Computed values

DFT-r2SCAN run on amorphous Ga-Zn oxide (Ga:Zn = 5:1), O atom (bonded to 2 Ga and 1 Zn; 3.07 Å from the defect) at an O vacancy (charge 0; the missing O was bonded to 3 Ga; nearest metals Ga at 1.5 Å, Ga at 1.9 Å, Ga at 2.5 Å, Ga at 3.1 Å and Ga at 3.5 Å) (remark: such values missed their lab check; a learned potential made the glass) finished: electric quadrupole coupling constant C_Q of the O-17 nucleus = 5.21 MHz, electric field gradient asymmetry parameter = 0.66
transition-state theory on CCSD(T)//PBE0-D3(BJ) run on the gas-phase reaction Ba(NEtMe)2 → BaH(NEtMe) + MeN=CHMe (remark: not checked against measurements; the saddle lies below the separated products) finished: log10(k∞/s⁻¹) at 200 °C = 2.3, log10(k∞/s⁻¹) at 300 °C = 5.1, log10(k∞/s⁻¹) at 400 °C = 6.4
r2SCAN+rVV10 run on Ca and Sn co-doped wurtzite AlN (16.7% and 16.7% of cation sites, respectively), fully relaxed, single Al32Ca8Sn8N48 SQS finished: CN_eff(N) = 3.5, average bond length l_av of N = 1.945 angstrom
DFT-HSE06 run on ordered Sc0.125Al0.875N (Cm, #8), Zr dopant on a Sc site (ZrSc), ordered alloy (remark: this method missed its lab check on levels) finished: emission FWHM at 300 K for hole capture in charge state 0 = 0.62 eV
r2SCAN+rVV10 run on In-substituted wurtzite GaN (16.7% cation-site substitution), (0001) film, biaxial strain ε = +3%, one quasi-random cation arrangement in a Ga40In8N48 cell (remark: not checked against measurements) finished: longitudinal wave velocity along the c axis at constant electric displacement = 7.25 km s⁻¹
TASK on r2SCAN geometries run on tetragonal SnO2 (P42/mnm) with 4.17% of the Sn atoms replaced by Ta (1.1×10²¹ cm⁻³), periodic charge-neutral doping, pristine r2SCAN lattice constants, SOC not included (remark: not checked against measurements) finished: electron Fermi energy (E_F − E_c) with the donors replaced by host atoms and their electrons compensated by jellium = 1.215 eV
DFT-r2SCAN run on a-In–Ga–Zn–O with cation ratio In:Ga:Zn = 10:1:1, O atom (bonded to 3 In and 1 Ga; to 2 In and 1 Ga without the defect; 1.96 Å from the defect) at interstitial H (charge -1; as a hydroxyl; nearest metals In at 2.4 Å, In at 2.5 Å, In at 2.5 Å, In at 2.6 Å and In at 3.1 Å) (remark: not checked against measurements; a learned potential made the glass; it may ionize in a larger cell; metals trap two of the electrons, and in HSE06 such forms are almost never as stable as charge +1; includes a lasting rearrangement of the glass; without the cell's charged background, about 0.2 eV higher per unit of positive charge; with the core hole its sign may differ) finished: O 1s binding energy shift in the initial-state approximation, relative to the O mean in the pristine film = 0.29 eV, initial-state contribution to the O 1s binding energy shift, referenced to the same atom with no defect present = 0.46 eV
transition-state theory on ωB97M-V//r2SCAN+rVV10 run on α-cristobalite SiO2(101) with 4.9 single silanols per nm², reaction O-H* + SiH(NMe2)3 → O-Si(NMe2)3* + H2 (first ligand exchange), 1.63 nm² cell (remark: r2SCAN+rVV10 missed its lab check on barriers) finished: log10[k(100 °C)/s⁻¹], starting from the adsorbed state = -12.1, log10[k(200 °C)/s⁻¹], starting from the adsorbed state = -6.8, log10[k(300 °C)/s⁻¹], starting from the adsorbed state = -3.3, log10[k(400 °C)/s⁻¹], starting from the adsorbed state = -0.8
transition-state theory on rev-vdW-DF2//r2SCAN+rVV10 run on clean (100) surface of copper, reaction Hf(NEtMe)4 → C12H31HfN4* + H* (by C-H scission; Hf(NEtMe)4 = tetrakis(ethylmethylamido)hafnium), A = 1.01 nm², P = 10 Pa (remark: this method missed its lab check on sticking probabilities; crowded by its periodic images; with estimated vibrations) finished: Arrhenius activation energy for reaction from the adsorbed state (250 °C) = 0.94 eV, decadic logarithm of the rate coefficient in s⁻¹ for reaction out of the adsorbed state at 250 °C = 3.4, log10 of the reverse rate constant in s⁻¹ at 250 °C = 5.3, log10 of the reactive sticking coefficient at 250 °C = -4.9
DFT-r2SCAN run on O diffusion along the bcc Mo Σ5[001](210) STGB (remark: this method missed its lab check) finished: E(substitutional O) − E(most stable O state there) = 0.43 eV, energy of interstitial O above the most favourable O configuration there = 0.00 eV
HSE06 on r2SCAN geometries run on indium zinc oxide (amorphous, 1 In per 3 Zn), Zn atom (neighbours O at 2.00, 2.00, 2.02 and 2.06 Å; H at 1.84 Å; nearest metal Zn at 2.85 Å; 1.84 Å from the defect) at interstitial H (charge 0; as H on metal; nearest metals Zn at 1.7 Å, Zn at 1.8 Å, Zn at 2.8 Å, Zn at 2.9 Å and In at 2.9 Å) (remark: a learned potential made the glass; the structure isn't a minimum in HSE06; this form is never the stable one in HSE06) finished: integrated s spin density within the atom's PAW sphere = -0.005 electrons, atomic p spin population (PAW sphere) = 0.003 electrons, d-projected spin population within the atomic PAW sphere = 0.038 electrons
rev-vdW-DF2 run on c-CH2CH2CH2CH2CH on CoAl(110) with mixed Al/Co termination finished: net adsorbate charge (Bader partitioning of the electron density) = -0.49 e, adsorption-induced work function change at a coverage of one adsorbate per 0.91 nm² = -1.08 eV, top harmonic vibrational frequency of the adsorbed species = 2996 1/cm
DFT-r2SCAN run on indium gallium oxide (amorphous, 1 In per 2 Ga), 13 non-hydroxyl O atoms (those within 4 Å of the defect) at interstitial H (charge +1; as a hydroxyl; nearest metals Ga at 2.3 Å, In at 2.5 Å, In at 2.5 Å, Ga at 2.7 Å and Ga at 2.9 Å) (remark: not checked against measurements; a learned potential made the glass; without the cell's charged background, about 0.2 eV higher per unit of positive charge) finished: mean initial-state ΔE_B(O 1s) relative to the same atoms with no defect = 0.12 eV
ωB97M-V//ωB97X-D3(BJ) run on gas-phase dissociative electron attachment e⁻ + AlCl(OtBu) → AlCl + OtBu⁻ (remark: not checked against measurements) finished: thermodynamic threshold energy at 0 K = 0.93 eV
HSE06 on r2SCAN geometries run on amorphous InGaZnO4 of low density (4.75 g/cm³), O atom (neighbours In at 2.07 Å (which has 5 O), In at 2.09 Å (4 O), In at 2.17 Å (5 O); 2.3 Å from the defect) at an O vacancy (charge +1; the missing O was bonded to 3 In; nearest metals In at 1.8 Å, In at 2.0 Å, In at 2.2 Å, Zn at 3.2 Å and Zn at 3.4 Å) (remark: a learned potential made the glass; this form is never the stable one in HSE06) finished: integrated s spin density within the atom's PAW sphere = 0.006 electrons, atomic p spin population (PAW sphere) = 0.076 electrons
PBEsol (partly with r2SCAN force constants) + T-matrix and Boltzmann transport run on 4H-SiC (P63mc), Sn on C's site, 4H polytype, hexagonal (h) C site, neutral, 1e20 defects/cm³ (remark: the same calculation in r2SCAN missed its lab check; from a small supercell, whose images affect the defect strongly) finished: average phonon-defect scattering rate at 2 THz = 2.6 ns⁻¹, average phonon-defect scattering rate at 3 THz = 61 ns⁻¹, average phonon-defect scattering rate at 4 THz = 550 ns⁻¹, average phonon-defect scattering rate at 6 THz = 58 ns⁻¹, average phonon-defect scattering rate at 8 THz = 140 ns⁻¹, average phonon-defect scattering rate at 12 THz = 120 ns⁻¹